| formula | functional | remark | energy at the step's foot relative to the terrace [eV] |
|---|---|---|---|
| lone Ta adatom at a step of Cu(100) whose edge runs along a close-packed row | r2SCAN+rVV10 | the adatom is metastable, as it's lower once it enters or rearranges the surface; functionals disagree on its spin | -0.848 |
| single indium adatom at the B-type step edge, with its triangular microfacet, on hafnium (0001) | RPBE | - | -0.441 |